Simulation summary

A 2D sheet of GaTeSiAs [P3m1] (1 layer) was studied in r2SCAN+D3(BJ), where its cleaving energy equals 0.28 J m⁻².